Calculated properties

- BaAu2 in P6/mmm: WC DOS near E_F (about ±0.2 eV) 0.314 states/eV per atom, average band velocity magnitude at E_F 7.056 10⁵ m/s
- Co3Al4 in I4/mmm: PBEsol DOS near E_F (about ±0.2 eV) 0.667 states/eV per atom, electron spin polarization in an energy window around E_F -32.60 %, largest on-site spin moment 0.952 μ_B, spin-orbit-induced magnetic anisotropy energy (positive for an easy axis) -0.063 meV per atom, MCA energy density (+ easy axis, − easy plane) -0.820 MJ/m³, atomic orbital magnetic moment (most magnetic element) 0.039 μ_B
- tetragonal YPt2B2C in No. 139, under uniaxial strain of -1% in the [001] direction: rev-vdW-DF2 DOS near E_F (about ±0.2 eV) 0.353 states/eV per atom
- cubic K2TaBr6 in No. 225: PBEsol DOS near E_F (about ±0.2 eV) 0.855 states/eV per atom, Hill shear modulus 7.42 GPa, Young's modulus (Voigt–Reuss–Hill average) 19.13 GPa, C11 21.69 GPa, C12 11.76 GPa, C44 9.73 GPa
- orthorhombic Pd3Zn in No. 65: HSE06 DOS near E_F (about ±0.2 eV) 0.507 states/eV per atom, average band velocity magnitude at E_F 5.583 10⁵ m/s
- monoclinic Zr2V2B3 in No. 12, +1% biaxial strain parallel to (010): r2SCAN DOS near E_F (about ±0.2 eV) 0.601 states/eV per atom, strain energy 2.261 meV per atom, average in-plane stress (tensile positive) 2.624 GPa
- orthorhombic LaPdInGa2 in No. 44: r2SCAN DOS near E_F (about ±0.2 eV) 0.444 states/eV per atom
- rhombohedral CuInSn6 in No. 148, under uniaxial strain of -1.2% in the [1-100] direction: r2SCAN DOS near E_F (about ±0.2 eV) 0.480 states/eV per atom, strain energy 0.258 meV per atom, uniaxial stress (+ tensile, − compressive) -0.288 GPa
- cubic In3S4 in No. 215: PBEsol DOS near E_F (about ±0.2 eV) 0.328 states/eV per atom, Hill shear modulus 2.57 GPa, Young's modulus (Voigt–Reuss–Hill average) 7.50 GPa, energy per atom referenced to the Fd-3m structure 73.18 meV per atom, VRH Poisson's ratio 0.456, longitudinal wave velocity of the polycrystalline aggregate 2.766 km/s
- monoclinic Fe3Co2 in No. 15: HSEsol DOS near E_F (about ±0.2 eV) 0.823 states/eV per atom
- HgSiSe in P3m1, at 1 GPa: WC DOS near E_F (about ±0.2 eV) 0.303 states/eV per atom, average band velocity magnitude at E_F 8.247 10⁵ m/s
- hexagonal TiPd7 in No. 187: AM05 DOS near E_F (about ±0.2 eV) 1.162 states/eV per atom